Crystal  Space group  Functional  Result
IrNbNiRu  Pmmm, orthorhombic  r2SCAN  C44 190 GPa; C55 192 GPa; C66 189 GPa
RbSb(SO4)F2  Pna21  r2SCAN  C11 40.3 GPa; C12 23.9 GPa; C13 15.6 GPa; C22 76.5 GPa; C23 33.4 GPa; C33 29.5 GPa
AuGe12P3Si16  P1, triclinic  r2SCAN  C11 171 GPa; C12 39.4 GPa; C13 45.9 GPa; C22 178 GPa; C23 38.9 GPa; C33 170 GPa
NbPdTe5  Pnma  r2SCAN+rVV10  C11 115 GPa; C12 38.4 GPa; C13 25.2 GPa; C22 101 GPa; C23 17.2 GPa; C33 27.3 GPa
Ba3O9TiZr2  P-3m1, trigonal  r2SCAN  C11 307 GPa; C12 98.8 GPa; C13 101 GPa; C33 303 GPa; C44 107 GPa; C14 -4.0 GPa
Fe3S  I-4, tetragonal  r2SCAN  C11 200 GPa; C12 150 GPa; C13 111 GPa; C33 146 GPa; C44 37.2 GPa; C66 56.1 GPa
Al3Sc2Zn  Fmmm, orthorhombic  r2SCAN  C44 77.7 GPa; C55 81.3 GPa; C66 81.7 GPa
I3NbTe  P2/c, monoclinic  r2SCAN+rVV10  C44 2.9 GPa; C55 8.8 GPa; C66 1.9 GPa; C15 -1.5 GPa; C25 1.0 GPa; C35 -5.5 GPa
PtGe4  P4/nbm  r2SCAN  C11 149 GPa; C12 57.7 GPa; C13 63.2 GPa; C33 122 GPa; C44 17.2 GPa; C66 54.8 GPa
O4PrSb  P2_1/c, monoclinic  r2SCAN  C46 -2.9 GPa
MgSn2Y2  P4/mbm, tetragonal  r2SCAN  C11 108 GPa; C12 40.4 GPa; C13 44.7 GPa; C33 116 GPa; C44 59.7 GPa; C66 53.3 GPa
C3H4N4  P-1  r2SCAN+rVV10  C45 -0.3 GPa; C46 -8.9 GPa; C56 -2.1 GPa